Benchmark for Na2FeAlF7 (Imma)

Net moment
- calculated, PBE+U: 0 μB/atom
- calculated, r2SCAN meta-GGA: 0 μB/atom
- lab: 0.0291 μB (saturation moment per atom, spontaneous moment, extrapolated to 0 K, magnetisation)